Calculated properties

formula & system & method & remark & result \\
\hline
clean MgO(100) & ordered monolayer of the sulfonic acid C6H6O3S (R-SO3H → RSO3* + H*, R = phenyl, H* on a surface anion), 3.79 molecules per nm², 2 per cell & rev-vdW-DF2 & - & mean number of bonds to the surface 2.5 per molecule; mean bond length from the molecule's O to the surface's Mg 2.17 Å \\
bare tetragonal SrTiO3(001), TiO2-ended & ordered monolayer of the thiol C6H6S (R-SH → RS* + H*, R = phenyl, H* on a surface anion), 2.2 molecules per nm², 2 per cell & rev-vdW-DF2 & - & mean number of bonds to the surface 1.5 per molecule; mean bond length from the molecule's S to the surface's Ti 2.41 Å; bond length from the molecule's C to the surface's Ti 2.85 Å \\
clean Cu2O(111) & ordered monolayer of the carboxylic acid C8H8O2 (R-COOH → RCOO* + H*, R = benzyl, H* on a surface anion), 4.84 molecules per nm², 3 per cell & rev-vdW-DF2 & a non-stoichiometric surface may be more stable; not every molecule is bonded to the surface; protons moved, so the layer isn't quite the equation's product; includes a rearrangement of the surface & mean number of bonds to the surface 0.67 per molecule; mean bond length from the molecule's O to the surface's Cu 1.87 Å \\
clean RuO2(110) & ordered monolayer of the phosphonic acid C6H7O3P (R-PO(OH)2 → RPO3H* + H*, R = phenyl, H* on a surface anion), 3.4 molecules per nm², 2 per cell & rev-vdW-DF2 & r2SCAN+rVV10's magnetism here may be an artefact; without spin, though the layer may be magnetic & mean number of bonds to the surface 1.5 per molecule; mean bond length from the molecule's O to the surface's Ru 2.06 Å \\